First-principles data

r2SCAN+rVV10 gives Na₂Si₇As₆ (No. 12) an atomic volume of 23 Å^3/atom.
r2SCAN+U gives MnInO(BO₃) (No. 62) a modulus of rigidity (G) of 53 GPa and an E of 141 GPa.
the study of adsorption in HSE06+D4 (starting from r2SCAN's structures) predicts that the (010) surface of Sr2FeCrO5 (Pmc21) has a ΔE_ads of H (HSE06-D4) of -1.02 eV.
r2SCAN+rVV10 predicts that RbGaTe2 (I-42d) has a crystal density of 4.66 g/cm3, an energy relative to competing phases of 46 meV atom⁻¹ and a cohesive energy per atom of 3.02 eV/atom.
r2SCAN gives K₃Na₃Ge₄O (No. 186) an atomic volume of 31 Å^3/atom.
r2SCAN gives Ta₂Ni₅Pd (No. 123) a net spin moment of 0.0 Bohr magnetons per atom.
r2SCAN gives Sc4TaC4 (C2/m) an enthalpy of formation of -0.7 eV/atom.
r2SCAN gives lanthanum copper oxysulfide(100) surface (No. 129) an E_surf of 0.8 J/m^2.